Simulation summary

Within r2SCAN+rVV10, orthorhombic BiScSe$_3$ (Pnma) is found to have a crystal density of 6.15 g/cc, an energy above the lowest-energy combination of other phases of 17 meV per atom and an energy of cohesion of 4.16 eV per atom.
tetragonal BaSc$_2$Bi$_2$O (P4/mmm) was studied in r2SCAN+rVV10, where its crystal density equals 7.09 g/cc, its energy above the lowest-energy combination of other phases equals 24 meV per atom, its energy of cohesion equals 4.88 eV per atom and its total DOS at the Fermi energy equals 0.15 per eV per atom.
Within r2SCAN+rVV10, orthorhombic La$_3$Co$_2$Sn$_7$ (Cmmm) is found to have a crystal density of 7.76 g/cc, an energy above the lowest-energy combination of other phases of 3 meV per atom, an energy of cohesion of 4.50 eV per atom and a total DOS at the Fermi energy of 0.61 per eV per atom.
Within r2SCAN, rhombohedral Ti$_2$In$_2$N (R$\bar{3}$m) is found to have a crystal density of 6.84 g/cc, an energy above the lowest-energy combination of other phases of 35 meV per atom, an energy of cohesion of 4.72 eV per atom and a total DOS at the Fermi energy of 0.56 per eV per atom.
Within r2SCAN, rhombohedral Sc$_2$S (R$\bar{3}$m) is found to have a crystal density of 3.28 g/cc, an energy above the lowest-energy combination of other phases of 47 meV per atom, an energy of cohesion of 5.04 eV per atom and a total DOS at the Fermi energy of 0.71 per eV per atom.
Within r2SCAN+rVV10, orthorhombic PdIn$_3$Sn (C222$_1$) (no spin) is found to have a crystal density of 7.84 g/cc, an energy of cohesion of 3.42 eV per atom and a total DOS at the Fermi energy of 0.327 per eV per atom.
Within r2SCAN, orthorhombic Zr$_2$AlSi (Amm2) is found to have a crystal density of 5.25 g/cc, an energy above the lowest-energy combination of other phases of 24 meV per atom, an energy of cohesion of 5.69 eV per atom and a total DOS at the Fermi energy of 0.48 per eV per atom.
cubic Co$_4$InO$_8$ (F$\bar{4}$3m) was studied in r2SCAN, where its crystal density equals 5.88 g/cc, its energy above the lowest-energy combination of other phases equals 69 meV per atom, its energy of cohesion equals 4.70 eV per atom and its total DOS at the Fermi energy equals 0.45 per eV per atom.